Calculated properties

AuGe2O3(BO3) (Pnna); DFT-r2SCAN; formation energy -1.6 eV atom⁻¹
CaAlIO6 (P312); diffusion Monte Carlo on cohesion (with LDA's fixed nodes, against r2SCAN); diffusion Monte Carlo correction to the cohesive energy -0.09 eV atom⁻¹